{"formula": "Mg12Ba", "sg": "I4/mmm, #139", "xc": "PBEsol", "average surface energy γ_avg of the Wulff particle [J/m²]": 0.74, "largest {hkl} Wulff area fraction [%]": 20, "flatness of the Wulff construction": 1.08, "elongation of the equilibrium crystal shape": 1, "sphericity of the Wulff shape": 0.97, "energy of formation of a 5 nm nanocrystal [eV per atom]": 0.098}